Computed values

When the (001) surface of scandium niobium oxide (ScNb2O6) (space group P21/c, #14) (terminated by O over Nb) is calculated with DFT (r2SCAN), the isotropic surface stress f (tensile positive) is -1.3 N/m. We ran r2SCAN with HSE06 band edges on interstitial K in KZr(HPO4)(PO4) (space group P2/c) (remark: further charges may be stable) and found that its number of unpaired spins in charge state +1 is 0.00 and its number of unpaired spins in charge state 0 is 1. We ran DFT (r2SCAN) on the (2-1-14) surface of magnesium indium aluminum fluoride (MgInAlF6) (space group P312, #149) (terminated by MgInAlF6 over MgInAlF6, from the bulk band edges) and found that its CBM depth below vacuum is 2.5 eV. We ran hybrid DFT (HSE06) on beryllium diffusing interstitially in aluminum oxide (Al2O3) (space group C2/m, #12) (θ-phase, +2 charge state) and found that its [0 1 0] migration barrier is 0.80 eV. When thallium uranium bromide (TlUBr6) (space group Cc, #9) is calculated with r2SCAN+rVV10, the NN U–Br separation is 2.67 Å and the NN Tl–Br separation is 3.29 Å. We ran r2SCAN with HSE06 band edges on a missing barium atom (VBa) in barium zirconium oxide (BaZrO3) (space group R-3c, #167) and found that its spectral width of the emission at T = 300 K (e⁻ capture, initial q = -1) is 0.61 eV. When the (100) surface of Tl2PdSe2 (space group Pbam) (ending in Tl over Se and Pd) is calculated with r2SCAN+rVV10, the work function φ is 3.4 eV. When cadmium gallium iodide (CdGa2I6) (space group R3, #146) is calculated with r2SCAN+rVV10, the exfoliation energy is 12.4 meV/Å^2, the exfoliation energy is 62 meV per atom and the IE (monolayer) is 6.25 eV. When a hydrogen interstitial (H_i) in ordered Mg0.5Cd0.5Se (space group R3m, #160) is calculated with r2SCAN+rVV10 with HSE06 band edges, the (+/−) CTL above the VBM is 1.53 eV and the (+/−) CTL below the CBM is 0.78 eV. We ran DFT (r2SCAN) on a random alloy of V3Si0.75Sn0.25 (space group Pm-3n) and found that its average magnitude of the local V spin moment (atomic spheres) is 0.10 μ_B. We ran hybrid DFT (HSE06) on Si on Ge's site next to Si on Ge's site in diamond-cubic Ge (space group Fd-3m) and found that its μ_spin(q = 0) is 0 μ_B. We ran hybrid DFT (HSE06) on the (110) surface of potassium copper fluoride (K2CuF4) (space group Cmce, #64) (terminated by F over KF, from the bulk band edges) and found that its CBM depth below vacuum is 2.5 eV. We ran r2SCAN with HSE06 band edges on nitrogen at the oxygen position (NO) in yttrium molybdenum oxide (Y2Mo3O12) (space group Pba2, #32) (4c site (0.01, 0.37, 0.43), most favorable growth conditions for this defect) and found that its ΔHf (EF = E_VBM + Eg/2) is 3.34 eV. We ran r2SCAN+rVV10 on a dilute Si solute in SrCuBi (space group P63/mmc) (remark: it replaces Bi) and found that its enthalpy of solution at saturation is 0.81 eV and its misfit volume ΔV is -16.6 Å³ per solute atom. When the (010) surface of Cs2Li2GeO4 (space group P-1, #2) (terminated by CsO over Li, from the bulk band edges) is calculated with hybrid DFT (HSE06), the CBM depth below vacuum is -1.2 eV. We ran hybrid DFT (HSE06) on the barium-barium pair (BaHf–BaHf) in m-HfO2 and found that its μ_spin(q = 0) is 0 μ_B and its μ_spin(q = -4) is 0 μ_B. We ran hybrid DFT (HSE06) on InSiS3 (space group C2/m, #12) and found that its calculated band gap of the monolayer is 2.49 eV. When aluminum at the zinc position (AlZn) in ordered ZnTe0.8S0.2 (space group Imm2, #44) (Wyckoff position 4d (0, 0.41, 0.05), growth conditions most favorable for the defect) is calculated with r2SCAN+rVV10 with HSE06 band edges, the ΔHf (EF = E_VBM + Eg/2) is 0.61 eV. When chromium at the barium position (CrBa) in hexagonal antiperovskite Ba3SbN (space group P63/mmc, #194) (optimal growth conditions for forming the defect) is calculated with r2SCAN+rVV10 with HSE06 band edges (remark: further charges may be stable), the ΔHf (EF = E_VBM + Eg/2) is 1.68 eV. When a missing silver atom (VAg) in Ag2SiSe3 (space group P21/c, #14) (4e site (0.27, 0.54, 0.76)) is calculated with hybrid DFT (HSE06), the acceptor ionization energy (0/−) is 0.13 eV and the (0/−) CTL below the CBM is 1.55 eV. We ran DFT (r2SCAN) on the (110) surface of CuAs2O6 (space group C2/c, #15) (terminated by O (out of AsO) over As (out of AsO) and 2 O) and found that its outward displacement of the outermost O atoms relative to the slab centre is 0.10 Å. When a phosphorus interstitial (P_i) in alpha-Si3N4 (space group P31c, #159) is calculated with r2SCAN with HSE06 band edges (remark: further charges may be stable), the number of unpaired spins in charge state +3 is 0.00, the number of unpaired spins in charge state +2 is 1, the number of unpaired spins in charge state +1 is 0.00, the number of unpaired spins in charge state 0 is 1, the number of unpaired spins in charge state -1 is 0.00 and the number of unpaired spins in charge state -3 is 0.00. When the (10-10) surface of scandium aluminum fluoride (Sc2AlF9) (space group P-3m1, #164) (terminated by half a plane of F over F, from the bulk band edges) is calculated with hybrid DFT (HSE06), the CBM depth below vacuum is 2.9 eV. When a random alloy of Nb3Te2S2 (space group P63/m) is calculated with r2SCAN+rVV10, the mixing enthalpy is 59.7 meV per atom, the Ω (regular solution model) is 0.418 eV per shared site, the calculated density is 6.28 g/cc and the excess volume relative to Vegard's law is 0.6 %.